compound; space group; system; theory; result
beta-WP2; -; (100) plane strained biaxially by +2%; DFT (r2SCAN); "longest distance from P to its first shell of neighbours 2.187 Å; strain normal to the (100) plane -1.146 %"
BaP3; C2/m; (100) plane strained biaxially by +2%; DFT (r2SCAN); "longest distance from P to its first shell of neighbours 2.236 Å; strain normal to the (100) plane -1.654 %"
AlB2PAs2; Imm2; at 15 gigapascals; DFT (r2SCAN); "longest distance from P to its first shell of neighbours 1.919 Å; change in volume -9.801 %"
cristobalite-type PNO; I2_12_12_1; +0.8% uniaxial deformation along [100]; DFT (r2SCAN); "longest distance from P to its first shell of neighbours 1.597 Å; mean transverse strain -0.025 %"
ordered Ga0.4Al0.6P0.8As0.2; Imm2; -; hybrid DFT (HSE06); longest distance from P to its first shell of neighbours 2.379 Å
Sc6As2PSe3; C2/m; +2.4% uniaxial deformation along [100]; DFT (r2SCAN); "longest distance from P to its first shell of neighbours 2.707 Å; mean transverse strain -0.524 %"
Rh3AsP; I2_12_12_1; -; DFT (r2SCAN); longest distance from P to its first shell of neighbours 2.497 Å
Ga2AlNP2; Imm2; -; DFT (r2SCAN); longest distance from P to its first shell of neighbours 2.322 Å
La6As3P; Cm; +1% uniaxial strain along [100]; DFT (r2SCAN); longest distance from P to its first shell of neighbours 3.052 Å
Cd3In2GaP3Se3; Cm; (010) plane strained biaxially by -0.8%; hybrid DFT (HSE06); "longest distance from P to its first shell of neighbours 2.573 Å; strain normal to the (010) plane 0.624 %"
Ru3As7P5; P1; +1% uniaxial deformation along [010]; DFT (r2SCAN); "longest distance from P to its first shell of neighbours 2.455 Å; mean transverse strain -0.250 %"
InAl5PAs5; Pmm2; -; DFT (r2SCAN); longest distance from P to its first shell of neighbours 2.543 Å
InGa3P2Sb2; Pm; -3% uniaxial strain along [100]; DFT (r2SCAN); "longest distance from P to its first shell of neighbours 2.515 Å; mean transverse strain 0.523 %"
SrCa5P3At3; Cm; at 6 GPa; DFT (r2SCAN); "longest distance from P to its first shell of neighbours 2.899 Å; change in volume -12.46 %"
AgCu2PS4; Pmn21; -1.6% biaxial strain in the (001) plane; DFT (r2SCAN); "longest distance from P to its first shell of neighbours 2.071 Å; strain normal to the (001) plane 1.219 %"